Calculated properties

MS-PBEl gives monoclinic Zr₂TiPtS₈ in P2/m a median energy of the optical transitions of 3.301 eV.
DD-PBE0 predicts that tetragonal Zn₄SiGeO₈ in I4̄ has a median energy of the optical transitions of 13.64 eV.